Computed values

- CsLiBaPbO4 (space group Cmc21): r²SCAN magnetic moment 0.00 μB/atom
- tetragonal CsLuC2O6 (space group I-4m2): HSE06 formation energy -2.21 eV/atom